formula  case  method  nearest-neighbor Ag-Ni distance (shortest) [angstrom]  nearest-neighbor Ag-Al distance (shortest) [angstrom]  Ag solute Bader net charge [e]  GB expansion along the plane normal, referenced to the clean GB [angstrom]
Ag substituting for Ni at the Σ3 (111)[1-10] symmetric tilt grain boundary in CsCl-type NiAl  number of solute atoms per unit GB area = 1.76 nm⁻²  DFT-r2SCAN  2.44  2.53  -1.70  0.10